DFT results

DD-RSH-CAM gives the Pd_Sc defect in monoclinic ScAl₇N₈ (No. 8) (ordered alloy) a r_min(Pd–N), charge state q = 0 of 2.06 angstrom, a Pd off-site displacement, q = 0 of 0.05 angstrom, a r_min(Pd–N), charge state q = -1 of 2.11 angstrom, a Pd off-site displacement, q = -1 of 0.07 angstrom, a r_min(Pd–N), charge state q = -2 of 2.15 angstrom and a Pd off-site displacement, q = -2 of 0.34 angstrom.